Simulation summary

* Hg4Zn2S3Te3 [Pm]: DFT (PBEsol) density 7.109 g/cm³, mean distance to the nearest neighbour 2.528 Å, lattice constant a 7.347 Å, lattice constant b 4.258 Å, lattice constant c 10.54 Å, β of the conventional cell 90.14 °
* Sb2PS2 [C2/m, No. 12]: DFT (PBEsol) density 5.053 g/cm³, mean distance to the nearest neighbour 2.436 Å, lattice constant a 10.40 Å, lattice constant b 3.895 Å, lattice constant c 12.02 Å, β of the conventional cell 114.0 °
* Ga2Al2BiAs3 [Fmm2]: DFT (PBEsol) density 5.222 g/cm³, mean distance to the nearest neighbour 2.495 Å, lattice constant a 8.268 Å, lattice constant b 8.277 Å, lattice constant c 11.66 Å, mean distance from Bi to its 4 nearest neighbours 2.679 Å
* Al2GaB3N3P3 [P-62m, No. 189]: PBE+D3(BJ) density 2.809 g/cm³, mean distance to the nearest neighbour 1.826 Å, lattice constant a 5.493 Å, lattice constant c 6.584 Å, mean distance from Al to its 3 nearest neighbours 1.812 Å, mean distance from Ga to its 3 nearest neighbours 1.869 Å